Simulation summary

Task: estimate the r2SCAN meta-GGA result for brookite TiO2 (space group Pbca).
Answer: shear modulus 90 GPa and Young's modulus 236 GPa
In the lab, TiO2 (rutile, P42/mnm) shows a Young's modulus of 290 GPa. In the lab, TiO2 (tetragonal) shows a shear modulus of 113 GPa (293 K, polycrystal average from single-crystal data).

Task: estimate the r2SCAN meta-GGA result for Pd9GaSn2 (space group I4mm).
Answer: shear modulus 49 GPa and Young's modulus 133 GPa

Task: estimate the r2SCAN meta-GGA result for Ag2BeSiTe4 (space group I-4).
Answer: shear modulus 20 GPa and Young's modulus 53 GPa

Task: estimate the r2SCAN meta-GGA result for Cu2ZnSiO4 (space group Pc).
Answer: shear modulus 27 GPa and Young's modulus 75 GPa

Q: What does r2SCAN meta-GGA give for Y20Si11Sb (space group Amm2)?
A: The shear modulus is 56 GPa and the Young's modulus is 134 GPa.

Task: estimate the r2SCAN meta-GGA result for Hf15WO32 (space group P1).
Answer: shear modulus 104 GPa and Young's modulus 268 GPa

Task: estimate the r2SCAN meta-GGA result for Mg2Mn2Ta2O9 (space group P-3c1).
Answer: shear modulus 67 GPa and Young's modulus 176 GPa

Q: What does r2SCAN meta-GGA give for YbAl2Ge2 (space group P-3m1)?
A: The shear modulus is 44 GPa and the Young's modulus is 109 GPa.

Task: estimate the r2SCAN+rVV10 result for Cu2BeSnTe4 (space group I-42m).
Answer: shear modulus 27 GPa and Young's modulus 69 GPa

Q: What does r2SCAN+rVV10 give for Cs2MgSnTe4 (space group I-42m)?
A: The shear modulus is 11 GPa and the Young's modulus is 28 GPa.

Q: What does r2SCAN meta-GGA give for Zr4InN2 (space group Cmcm)?
A: The shear modulus is 92 GPa and the Young's modulus is 232 GPa.

Q: What does r2SCAN meta-GGA give for W2MnB2 (space group P4/mbm)?
A: The shear modulus is 207 GPa and the Young's modulus is 510 GPa.